Calculated properties

the SrN$_{2}$(101) surface (#139) (terminated by half a layer of Sr, with N beneath) was studied in r2SCAN meta-GGA, where its WF equals 2.52 eV.
the NbZrC$_{2}$(0001) surface (#166) (terminated by half a layer of Zr, with C beneath) was studied in r2SCAN meta-GGA, where its WF equals 3.17 eV.
the Cu3Au-type Rh$_{3}$Hf(110) surface (HfRh-terminated, with 2 Rh beneath) was studied in r2SCAN meta-GGA, where its WF equals 4.00 eV.
Within r²SCAN+rVV10, the TaTe$_{4}$(100) surface (#124) (Te-terminated, with Te and Ta beneath) is found to have a WF of 4.86 eV.
Within r2SCAN meta-GGA, the PdBaAs$_{2}$(110) surface (#63) (Ba-terminated, with As beneath) is found to have a WF of 2.48 eV.
the Zn$_{3}$Pd$_{2}$Ni(100) surface (#123) (terminated by 3 Zn, with NiPd$_{2}$ beneath) was studied in r2SCAN meta-GGA, where its WF equals 3.44 eV.
the SnPdSm(100) surface (#62) (Sm-terminated, with PdSn beneath) was studied in r2SCAN meta-GGA, where its WF equals 2.61 eV.
the InAg$_{2}$Gd(111) surface (#225) (terminated by half a layer of In, with Ag beneath) was studied in r2SCAN meta-GGA, where its WF equals 4.36 eV.
Within r2SCAN meta-GGA, the Au$_{6}$ScY(010) surface (#25) (terminated by half a layer of ScAu, with 2 Au beneath) is found to have a WF of 3.99 eV.
Within r2SCAN meta-GGA, the (101) surface of MnFeAl2 (I4/mmm) (ending in Mn over Al) is found to have a WF of 3.54 eV.
the Laves phase Cu$_{3}$Mg$_{2}$Si(10$\bar{1}$1) surface (terminated by half a layer of Si, with MgCu beneath) was studied in r2SCAN meta-GGA, where its WF equals 3.70 eV.
the Zr$_{5}$HfC$_{6}$(10$\bar{1}$) surface (#12) (Zr5HfC6-terminated, with Zr5HfC6 beneath) was studied in r2SCAN meta-GGA, where its WF equals 4.06 eV.
Within r2SCAN meta-GGA, the Al$_{2}$FeZr$_{6}$(0001) surface (#189) (Zr$_{3}$Al$_{2}$-terminated, with Zr$_{3}$Fe beneath) is found to have a WF of 3.55 eV.
the Sc$_{4}$C(10$\bar{1}$2) surface (#164) (Sc-terminated, with Sc, Sc and Sc beneath) was studied in r2SCAN meta-GGA, where its WF equals 3.09 eV.
Co2 Si2 Tb1(103) surface (I4/mmm) (Co termination above Si) was studied in r2SCAN meta-GGA, where its WF equals 4.12 eV.
Within r2SCAN meta-GGA, the (111) surface of Mo3Pd2N (P4132) (ending in Pd over 3 Pd) is found to have a WF of 4.42 eV.
the Fe$_{2}$DySiC(001) surface (#63) (DySi-terminated, with Fe beneath) was studied in r2SCAN meta-GGA, where its WF equals 3.43 eV.
Within r2SCAN meta-GGA, the Co$_{3}$Fe(100) surface (#123) (FeCo-terminated, with 2 Co beneath) is found to have a WF of 3.79 eV.
Within r2SCAN meta-GGA, the Sn$_{3}$Cu$_{10}$(0001) surface (#176) (terminated by 4 Cu, with Cu beneath) is found to have a WF of 4.70 eV.
Within r2SCAN meta-GGA, the Al$_{7}$Au$_{3}$Ca(10$\bar{1}$1) surface (#167) (terminated by half a layer of AuAl, with Al beneath) is found to have a WF of 4.07 eV.
the Ga$_{2}$Ru$_{2}$Mg(100) surface (#127) (terminated by half a layer of Mg, with Ga beneath) was studied in r2SCAN meta-GGA, where its WF equals 3.85 eV.
the Ga$_{4}$Au$_{4}$Ba$_{3}$(010) surface (#71) (Ga4Au4Ba3-terminated, with Ga4Au4Ba3 beneath) was studied in r2SCAN meta-GGA, where its WF equals 3.19 eV.
the Y$_{4}$GeS$_{3}$(100) surface (#139) (Y$_{4}$GeS$_{3}$-terminated, with Y$_{4}$GeS$_{3}$ beneath) was studied in r2SCAN meta-GGA, where its WF equals 2.72 eV.
the Nb$_{5}$ZrC$_{5}$(101) surface (#12) (Nb5ZrC5-terminated, with Nb5ZrC5 beneath) was studied in r2SCAN meta-GGA, where its WF equals 3.69 eV.
the PtBaAs$_{2}$(001) surface (#63) (PtBaAs2-terminated, with PtBaAs2 beneath) was studied in r2SCAN meta-GGA, where its WF equals 3.43 eV.
Within r2SCAN meta-GGA, the Ga$_{4}$Pd$_{3}$IrLa$_{2}$(001) surface (#115) (Ga-terminated, with IrPd beneath) is found to have a WF of 4.60 eV.
Within r2SCAN meta-GGA, the (100) surface of La4Os6O19 (I23) (ending in 2 O over O) is found to have a WF of 4.63 eV.
Within r2SCAN meta-GGA, the (100) surface of Ca2InGaN2 (P4mm) (ending in half a plane of CaGaN over CaInN) is found to have a WF of 3.20 eV.
the InNi$_{5}$P(100) surface (#123) (Ni$_{3}$P-terminated, with Ni$_{2}$In beneath) was studied in r2SCAN meta-GGA, where its WF equals 4.87 eV.
The (101) surface of Y5Al2Sb (I4/mcm) (ending in Y over Al) was studied in r2SCAN meta-GGA, where its WF equals 2.98 eV.
Within r2SCAN meta-GGA, the Sn$_{4}$Rh$_{6}$B(10$\bar{1}$1) surface (#194) (Rh$_{3}$Sn$_{2}$-terminated, with Sn beneath) is found to have a WF of 4.41 eV.
the CoMn$_{5}$(001) surface (#65) (terminated by 3 Mn, with Mn$_{2}$Co beneath) was studied in r2SCAN meta-GGA, where its WF equals 4.61 eV.